Computed values

Compound & Space group & Case & Functional & Result \\
\hline
HfZrMoRh & P4mm & at 6 GPa & PET-OMat-S (machine-learned potential) & lowest optical phonon frequency at Γ (imaginary shown as negative) 96.21 cm^-1 \\
cinnabar-type HgO & - & - & BLYP+D3 & lowest optical phonon frequency at Γ (imaginary shown as negative) 44.82 cm^-1 \\
Ag₃PO₄ & I-42m & - & HSE06 & lowest optical phonon frequency at Γ (imaginary shown as negative) 24.69 cm^-1 \\
RbBiSTe & R3m & - & HSE06 & lowest optical phonon frequency at Γ (imaginary shown as negative) 44.24 cm^-1 \\
ordered Zn₀.₇₅Cd₀.₂₅Se & Amm2 & - & r2SCAN & lowest optical phonon frequency at Γ (imaginary shown as negative) 17.01 cm^-1 \\
Zr₆PtSb₂ & P-62m & (11-20) plane strained biaxially by +3.6%, remaining dimensions unchanged & PBEsol & lowest optical phonon frequency at Γ (imaginary shown as negative) 87.29 cm^-1 \\
Zn₃Se₂Te & Pmm2 & - & r2SCAN & lowest optical phonon frequency at Γ (imaginary shown as negative) 42.30 cm^-1 \\
Sc₂InAlN₄ & Pm & - & PBEsol & lowest optical phonon frequency at Γ (imaginary shown as negative) 113.2 cm^-1; average high-frequency dielectric constant 6.444; directionally averaged long-wavelength refractive index 2.538 \\
PdAg₅ & Cmmm & (100) plane strained biaxially by +2.4% & r2SCAN & lowest optical phonon frequency at Γ (imaginary shown as negative) 80.85 cm^-1 \\
Ga₃AlAs₂Sb₂ & Pmm2 & - & PET-OMat-S (machine-learned potential) & lowest optical phonon frequency at Γ (imaginary shown as negative) 50.83 cm^-1; κl,avg (300 K) 18.34 W/m-K; average κL at 300 K (isotopically pure) 18.61 W/m-K \\
ZrSnO4 & I-4m2 & - & r2SCAN & lowest optical phonon frequency at Γ (imaginary shown as negative) 146.1 cm^-1; κl,avg (300 K) 19.58 W/m-K; lattice thermal conductivity perpendicular to the c axis at 300 K 23.38 W/m-K; lattice thermal conductivity in the c direction at 300 K 11.98 W/m-K; average κL at 300 K (isotopically pure) 19.92 W/m-K \\
β-GaSe & - & [1-100] axis strained uniaxially by +1.5% & r2SCAN+D3(BJ) & lowest optical phonon frequency at Γ (imaginary shown as negative) 17.26 cm^-1 \\
NbMo₂Si₆ & C222 & (001) plane strained biaxially by +2% & SevenNet-0 (machine-learned potential) & lowest optical phonon frequency at Γ (imaginary shown as negative) 86.98 cm^-1 \\
ThSi2-type YSi₂ & I4₁/amd & - & optB88-vdW & lowest optical phonon frequency at Γ (imaginary shown as negative) 91.24 cm^-1 \\
Pt2NiGa & P4/mmm & +4.5% shear strain between [001] and [100] & PBEsol & lowest optical phonon frequency at Γ (imaginary shown as negative) 68.23 cm^-1 \\
NiPtSb₂ & P-3m1 & - & HSEsol & lowest optical phonon frequency at Γ (imaginary shown as negative) 89.82 cm^-1 \\
ordered GaTe₀.₅S₀.₅ & P6₃mc & (0001) plane strained biaxially by +2.4%, remaining dimensions unchanged & HSE06+D3 & lowest optical phonon frequency at Γ (imaginary shown as negative) 15.14 cm^-1 \\
CoPtF₆ & R-3 & (10-10) plane strained biaxially by +1.6%, remaining dimensions unchanged & PBEsol & lowest optical phonon frequency at Γ (imaginary shown as negative) 119.8 cm^-1 \\
TiNbN2 & Pmma & - & PBEsol & lowest optical phonon frequency at Γ (imaginary shown as negative) 194.6 cm^-1; electron-phonon coupling constant λ 0.452; 300 K electron mean free path 5.050 nm \\
ZrInAl₂ & P4/mmm & - & PBEsol & lowest optical phonon frequency at Γ (imaginary shown as negative) 126.1 cm^-1; phonon-limited basal-plane resistivity at 300 K 15.66 uOhm cm; phonon-limited electrical resistivity ρc at 300 K 13.45 uOhm cm; electron-phonon coupling constant λ 0.514; 300 K electron mean free path 7.112 nm \\
Sr₂SeF₂ & I4/mmm & - & PBEsol & lowest optical phonon frequency at Γ (imaginary shown as negative) 90.86 cm^-1; average high-frequency dielectric constant 4.104; κl,avg (300 K) 4.878 W/m-K; lattice thermal conductivity perpendicular to the c axis at 300 K 5.815 W/m-K; lattice thermal conductivity in the c direction at 300 K 3.002 W/m-K; average κL at 300 K (isotopically pure) 4.945 W/m-K \\
Hg6S3Se2Te & P3m1 & - & Stillinger-Weber (force field) & lowest optical phonon frequency at Γ (imaginary shown as negative) 22.38 cm^-1 \\
Ba₂AuIn₃ & Cm & P = 8 GPa & HSE06 & lowest optical phonon frequency at Γ (imaginary shown as negative) 59.38 cm^-1 \\
Ti2AlN & P63/mmc & -1% uniaxial strain along [1-100] & PBEsol & lowest optical phonon frequency at Γ (imaginary shown as negative) 105.7 cm^-1 \\